Crystal; Functional; Remark; Result
amorphous B0.9Ba0.1O1.24N0.14 in contact with Ga2AsSb; dielectric-dependent PBE0; "a learned potential made the glass; this method failed its lab check"; calculated insulator gap 8.120 eV
Ba3MgNb2O9(01-11) [P-3m1] with an Ir2P(100) [Fm-3m] overlayer; r2SCAN+rVV10 with HSE06 band edges; this method failed a lab check: a barrier's change between two metals on one substrate; "electron barrier 1.66 eV; hole barrier 2.60 eV"
Er in contact with β-Ga2O3(001); r2SCAN with HSE06 band edges; "this method failed its lab check; 4f levels left out"; "electron barrier -0.07 eV; hole barrier 4.25 eV"
amorphous SiO2/largely crystalline HfO2 with an oxide layer of 50% Ge and 50% Ra; r2SCAN meta-GGA; a learned potential made the glass; "threshold shift -0.895 V; added thickness 3.249 Å; energy per cation from its crystalline oxide -0.780 eV"
Ni(001) coating on B2O3(01−11); r2SCAN+rVV10; this method failed a lab check: a work of adhesion's change between two substrates; "work of separation 0.61 J/m²; work of adhesion (at most twice the metal's surface energy) 0.61 J/m²; contact angle 142 degrees"
CsO(010) [Immm] grown on Ga2O3(0001) [R-3c]; r2SCAN+rVV10; -; "work of separation 1.27 J/m²; shortest distance across 1.90 Å; interface dipole -1.82 eV"
TaNi2 in contact with InAs(001); r2SCAN with HSE06 band edges; this method failed its lab check; "electron barrier -0.28 eV; hole barrier 0.53 eV"
RbCl(100) [Fm-3m] grown on In2O3(100) [Ia-3]; r2SCAN+rVV10; -; shortest distance across 2.51 Å
contact of (111)-oriented TiC to the (0001) face of 4H-SiC; r2SCAN meta-GGA; "the cell has a built-in field; an idealized interface; this method failed its lab check on Si and Ge"; "electron barrier 1.07 eV; hole barrier 1.53 eV"
single-layer ZrS3 supported on TiTe2; r2SCAN+rVV10 with HSE06 band edges; this method failed a lab check: a barrier's change between two contacts, against spectra; "electron barrier 0.312 eV; hole barrier 1.712 eV"
PrMg(110) [Pm-3m] grown on Si3N4(10-10) [P31c]; r2SCAN+rVV10; -; "shortest distance across 2.05 Å; interface dipole -2.63 eV"
Ir3Ta electrode on amorphous ZrO2; r2SCAN meta-GGA; "a learned potential made the glass; this method failed a lab check: effective work function on HfO₂"; effective work function 4.509 eV
crystalline Nb3TiC4 electrode on amorphous Al2O3, with 7 interfacial O atoms per nm²; r2SCAN with HSE06 band edges; "a learned potential made the glass; doubtful"; hole barrier 3.775 eV
Mg(10-11) [P6_3/mmc] grown on AgScSe2(10-12) [P-3m1]; r2SCAN+rVV10; -; "shortest distance across 2.63 Å; interface dipole -0.42 eV"
Zn(0001) coating on corundum-type Al2O3(0001); r2SCAN+rVV10 with HSE06 band edges; -; electron barrier 5.14 eV
AlN/Al0.375Ga0.625N on AlN(0001); HSE06 with spin–orbit coupling; this method failed a lab check: barrier for holes; hole barrier from the first layer into the second -0.533 eV
In0.125Al0.875N/In0.0625Ga0.9375N on GaN(10−10); HSE06 with spin–orbit coupling; -; "electron barrier from the first layer into the second -0.655 eV; calculated first layer's gap 4.139 eV; calculated second layer's gap 2.991 eV"
Ti in contact with AlN(000-1); r2SCAN with HSE06 band edges; this method failed its lab check; "electron barrier 0.57 eV; hole barrier 5.04 eV"
HfZrO4(110) [P-1] [baddeleyite (110)]/Mg2V2O7(001) [P-1] heterojunction; r2SCAN+rVV10 with HSE06 band edges; -; "valence offset (film less substrate) 1.38 eV; conduction offset (film less substrate) 2.53 eV"
TiSi2(021) [Cmcm] grown on Y2O3(110) [Ia-3]; r2SCAN+rVV10; -; "shortest distance across 1.73 Å; interface dipole 2.96 eV"
Nb(110) [Im-3m] grown on ZnSiAs2(101) [I-42d]; r2SCAN+rVV10; -; "shortest distance across 2.56 Å; interface dipole 0.23 eV"
Hf2Si in contact with Si(111), with Ge segregated at the interface; r2SCAN with HSE06 band edges; this method failed its lab check; "electron barrier 0.51 eV; hole barrier 0.61 eV"
YMg(110) [Pm-3m] grown on As2Te3(201) [C2/m]; r2SCAN+rVV10; -; "shortest distance across 2.66 Å; interface dipole -0.70 eV"
amorphous Ca0.8La0.2O1.1 in contact with Si; dielectric-dependent PBE0; "a learned potential made the glass; this method failed its lab check"; calculated insulator gap 4.676 eV